First-principles data

[r2SCAN ΔSCF on r2SCAN+rVV10 geometries] dehydrated a-SiO2 (strained, exposed Si sites, 1.4 free OH nm⁻²), C atom (bonded to 3 H and Al; one of 2 alike) of intact adsorbed AlMe3, adsorption density 0.69 nm⁻² (remark: not checked against measurements; one small patch, and a learned potential made the glass; the surface is metastable, as it has a lower form; partly dissociated, with a bond stretched by over 18%; at best metastable, as a reacted form is lower): C 1s core-electron binding energy shift (ΔCEBE) relative to C attached to 3 H and Al in an isolated Al(CH3)3 molecule = 0.21 eV, C 1s XPS binding energy shift due to initial-state effects, relative to C attached to 3 H and Al in trimethylaluminum (TMA) vapor = 0.85 eV, final-state (screening) part of the C 1s shift (relative to C bonded to 3 H and Al in gaseous AlMe3) = -0.64 eV